[r2SCAN+SOC] cubic CaCu4In (#216), Sr dopant on a Ca site, 1-in-4 replacement: ΔE_sub = 0.66 eV
[PBEsol] Sr3Sn2O7 (Cmcm), Au substituting for Sn, 1 in 4 (remark: doubtful: the cell's symmetry or starting geometry may have kept it from a lower structure): ΔE_sub = 5.98 eV
[r2SCAN+SOC] orthorhombic W3Rh5 (#38), Re dopant on a W site (site 1 of 3), 1-in-12 replacement (remark: doubtful: it includes the strain energy of another functional's geometry): ΔE_sub = 0.24 eV
[r2SCAN+rVV10] hexagonal FePd3 (#194), Mo dopant on a Fe site, 1-in-6 replacement (remark: doubtful: it includes the strain energy of another functional's geometry): ΔE_sub = 0.40 eV
[HSE06] monoclinic Ba2Cu3VS6 (#15), Cl dopant on a S site (4-fold site), 1-in-12 replacement (remark: doubtful: it includes the strain energy of another functional's geometry): ΔE_sub = -0.20 eV
[HSE06] tetragonal Y2CdSe4 (#141), Cl dopant on a Se site, 1-in-16 replacement (remark: doubtful: it includes the strain energy of another functional's geometry): ΔE_sub = 0.20 eV
[LDA] rhombohedral Ga7P6As (#146), Sn dopant on a Ga site (site 3 of 3), 1-in-14 replacement (remark: doubtful: it includes the strain energy of another functional's geometry): ΔE_sub = 1.67 eV
[mBEEF] HfSe (I41md), Ti substituting for Hf, 1 in 18 (remark: doubtful: it includes the strain energy of another functional's geometry): ΔE_sub = 0.06 eV
[PET-OMAD-S (machine-learned potential)] monoclinic Sc6FeZn5 (#12), Y dopant on a Sc site (next to 1 Fe, 6 Sc and 7 Zn), 1-in-12 replacement: ΔE_sub = 0.30 eV
[r2SCAN] hexagonal InGaS3 (#169), Ru dopant on an In site, 1-in-6 replacement: ΔE_sub = 2.13 eV
[PBEsol] CaGeO3 perovskite (Pnma), Sr substituting for Ca, 1 in 8: ΔE_sub = 0.41 eV
[PBEsol] SiGe (R3), Sb substituting for Ge (next to 2 Ge and 2 Si), 1 in 16: ΔE_sub = 0.51 eV
[r2SCAN+D3(BJ)-ATM] triclinic ZnIn2VO6 (#1), N dopant on an O site (site 3 of 6), 1-in-18 replacement (remark: doubtful: it includes the strain energy of another functional's geometry): ΔE_sub = 3.17 eV
[MS-B86bl] cubic Y4IrIn (#216), Pd dopant on an Ir site, 1-in-4 replacement (remark: doubtful: it includes the strain energy of another functional's geometry): ΔE_sub = 0.02 eV
[PBEsol] wurtzite zinc monosulfide (#186), Hf dopant on a Zn site, 1-in-18 replacement: ΔE_sub = 1.70 eV
[r2SCAN] tetragonal Pd8Zn2P (#123), Cd dopant on a Zn site, 1-in-8 replacement: ΔE_sub = 0.14 eV
[r2SCAN+SOC] La2Rh2In (P4/mbm), Ce substituting for La, 1 in 12 (remark: doubtful: it includes the strain energy of another functional's geometry): ΔE_sub = -0.20 eV
[PBEsol] orthorhombic Sr2AgGa4Ge3 (#21), As dopant on a Ge site (4-fold site), 1-in-9 replacement: ΔE_sub = -0.01 eV
[PET-MAD-S 1.6 (machine-learned potential)] tetragonal CaMgSn6 (#123), Hf dopant on a Ca site, 1-in-4 replacement: ΔE_sub = 1.60 eV
[rev-vdW-DF2] CdI2-type zirconium(IV) telluride, Lu dopant on a Zr site, 1-in-9 replacement: ΔE_sub = -0.34 eV
[PET-MAD-S 1.6 (machine-learned potential)] orthorhombic La4P3F (#65), S dopant on a P site (site 2 of 2), 1-in-12 replacement: ΔE_sub = -1.27 eV
[r2SCAN+SOC] monoclinic Rh2NiInB (#10), Se dopant on a B site, 1-in-6 replacement: ΔE_sub = 2.58 eV
[r2SCAN] YSc4N5 (R-3m), O substituting for N (site 1 of 3), 1 in 15 (remark: doubtful): ΔE_sub = -3.15 eV
[mBEEF] orthorhombic Cd6SSe2Te3 (#25), As dopant on a Se site, 1-in-4 replacement (remark: doubtful: it includes the strain energy of another functional's geometry): ΔE_sub = 1.91 eV
[PBEsol] MgAl2Se4, Ge dopant on an Al site in a sheet, 1-in-8 replacement: ΔE_sub = 2.09 eV
[r2SCAN] kesterite CZGeS, Pd dopant on a Zn site, 1-in-5 replacement: ΔE_sub = 2.03 eV
[HSE06] CaRuBN (P4/nmm), C substituting for N, 1 in 8: ΔE_sub = 3.55 eV
[r2SCAN] hexagonal Ti3Ni2Au3 (#189), Sc dopant on a Ti site, 1-in-9 replacement: ΔE_sub = -0.68 eV
[r2SCAN+D3(BJ)-ATM] orthorhombic CuGeO3 (Pmma), P substituting for O (3-fold site), 1 in 24 (remark: not the ground state; doubtful: it includes the strain energy of another functional's geometry): ΔE_sub = 4.48 eV
[r2SCAN+SOC] rhombohedral Sc3HfPd4 (#166), Nb dopant on a Hf site, 1-in-4 replacement: ΔE_sub = 1.55 eV
[BLYP] ilmenite-type ZnSiO3 (R-3), W substituting for Si, 1 in 8 (remark: doubtful: it includes the strain energy of another functional's geometry): ΔE_sub = 3.89 eV
[optB88-vdW] delta′-niobium(III) nitride, La dopant on a Nb site, 1-in-18 replacement (remark: doubtful: it includes the strain energy of another functional's geometry): ΔE_sub = 2.22 eV